Computed values

Within hybrid DFT (HSE06), ordered Mg0.8Zn0.2S0.2Te0.4Se0.4 (space group P1) is found to have an energy relative to the composition-weighted average of Mg4ZnSSe4 and Mg4ZnSTe4 in their P1 forms of 14.42 meV/atom.

Within DFT-LDA, Mg4ZnSTeSe3 (space group P1) (remark: doubtful: it includes the strain energy of another functional's geometry) is found to have an energy relative to the composition-weighted average of Mg4ZnSSe4 and Mg4ZnSTe4 in their P1 forms of 12.42 meV/atom.